Simulation summary

reaction MoH2Cp2* → MoHCp2* + H* on Si-terminated tetragonal MoSi2(112) precovered with 6.1 Cl per nm², 1.65 nm² surface supercell by rev-vdW-DF2 (remark: the surface itself rearranges; the layer rearranges into a higher form than its reference, and a lower one may exist; the search may have missed a lower arrangement of the layer; may include a further rebuilding of the surface; getting through the layer probably has a higher barrier) => transition-state Mo–H bond length for the bond being broken 2.21 angstrom, absolute value of the transition-state imaginary frequency, frozen slab 633 cm^-1, net QTAIM charge on the adsorbate in the transition state 0.39 e, ZPE correction to E_a,fwd -0.08 eV